Calculated properties

Within PBEsol, tetragonal scheelite lutetium orthoniobate (+2.4% biaxial strain parallel to (001), zero out-of-plane strain) is found to have a ⟨σ∥⟩ (tension positive) of 8.579 GPa.

Within PBEsol, CoFe (C2/m) (+3% biaxial strain in the (001) plane) (remark: doubtful) is found to have a ⟨σ∥⟩ (tension positive) of 10.34 GPa.

tetragonal Co2UGe2 (No. 139) (+2.4% biaxial strain parallel to (001)) was studied in PBEsol, where its ⟨σ∥⟩ (tension positive) equals 4.283 GPa.

Within r2SCAN, rhombohedral In2Ag3Cu3 (No. 166) (-1.5% biaxial strain parallel to (10-10)) is found to have a ⟨σ∥⟩ (tension positive) of -1.877 GPa.

monoclinic Cd5SSeTe3 (No. 8) (+4.5% biaxial strain parallel to (001), zero out-of-plane strain) was studied in PBEsol, where its ⟨σ∥⟩ (tension positive) equals 3.679 GPa.

monoclinic Ge5C7 (No. 8) (-1.2% biaxial strain parallel to (001)) was studied in PBEsol, where its ⟨σ∥⟩ (tension positive) equals -2.916 GPa.

cubic AlCr (No. 227) (+3% biaxial strain parallel to (110), zero out-of-plane strain) was studied in PBEsol, where its ⟨σ∥⟩ (tension positive) equals 8.219 GPa.

Within BEEF-vdW, orthorhombic Bi2AlGa (No. 25) (+1.5% biaxial strain parallel to (001)) is found to have a ⟨σ∥⟩ (tension positive) of 0.782 GPa.

tetragonal Pt2MnSc (No. 123) (-3.6% biaxial strain parallel to (001), zero out-of-plane strain) was studied in WC, where its ⟨σ∥⟩ (tension positive) equals -16.36 GPa.

Within PBEsol, tetragonal ZnPt2Fe (No. 123) (+2.4% biaxial strain parallel to (001)) is found to have a ⟨σ∥⟩ (tension positive) of 5.569 GPa.

Within r2SCAN, rhombohedral Pd4CaO8 (No. 166) (+3% biaxial strain parallel to (0001), zero out-of-plane strain) is found to have a ⟨σ∥⟩ (tension positive) of 7.968 GPa.

tetragonal ZnPd2Co (No. 99) (+0.75% biaxial strain parallel to (001)) was studied in r2SCAN, where its ⟨σ∥⟩ (tension positive) equals 1.113 GPa.

Within r2SCAN, tetragonal lanthanum orthoarsenate (LaAsO4) (No. 141) (-3% biaxial strain parallel to (001), zero out-of-plane strain) is found to have a ⟨σ∥⟩ (tension positive) of -9.160 GPa.

monoclinic Cu4SrBa3O8 (No. 8) (+2% biaxial strain parallel to (010)) was studied in PBEsol, where its ⟨σ∥⟩ (tension positive) equals 3.338 GPa.

Cu4AlGa2BS8 (C2) (-1.5% biaxial strain in the (001) plane) was studied in PBEsol, where its ⟨σ∥⟩ (tension positive) equals -2.687 GPa.

Within PBEsol, rhombohedral perovskite CuLaO3 (-0.5% biaxial strain parallel to (0001)) (remark: doubtful) is found to have a ⟨σ∥⟩ (tension positive) of -1.297 GPa.